Simulation summary

Calculations on Li replacing Zn next to Ag replacing Zn in wurtzite ZnO (space group P6₃mc) (charge -1, spin 1/2, about Cs symmetry, nucleus: Zn with 4 O at 1.92 to 1.98 Å, 3.21 Å from the atom with the most spin, mean of 2 alike) with DD-PBE0 on HSE06 geometries (remark: the isotropic part lacks core polarization) yield an a_iso(⁶⁷Zn) of -7.21 MHz and an axial component (A∥ − A_iso)/2 of the ⁶⁷Zn hyperfine tensor of -0.55 MHz.